Calculated properties

When the reaction O-[C3H9Si]* + InMe3 → O-InMe2* + [C3H9Si]Me (InMe3 = trimethylindium) at a full inhibitor layer of (dimethylamino)trimethylsilane (bound by SiMe3(NMe2) + H* → SiC3H9* + C2H7N; 2.5 per nm²), less one molecule per cell, on amorphous HfO2 with 6.7 OH/nm² (1.19 nm² cell, gas at 10 Pa) is calculated with transition-state theory on rev-vdW-DF2//r2SCAN+rVV10 (remark: not checked against measurements; one patch of a glass that a learned potential made; with estimated vibrations), the log10 of the net turnover frequency in s⁻¹ at 150 °C, neglecting competing reactions is -19.5, the log10 of the net turnover frequency in s⁻¹ at 250 °C, neglecting competing reactions is -16.3 and the log10 of the net turnover frequency in s⁻¹ at 350 °C, neglecting competing reactions is -14.1.